First-principles data

Q: What does LDA give for a (10-10)-oriented K2ClBr surface [No. 166] (6.4 Å thick film)?
A: The theoretical min. direct gap is 3.588 eV.

Task: estimate the r²SCAN result for In2AlGaP3As [Pmm2].
Answer: volume 23.5 Å3/atom